Task: estimate the HSE06 result for Ge_Zn-H complex near the a-HfO2/a-InGaZn4O7 interface (a-InGaZn4O7 side of interface 1, d = 1.7 Å) (remark: one site in one model; shallow levels aren't counted).
Answer: stable charge across the gap of amorphous InGaZn4O7 3 e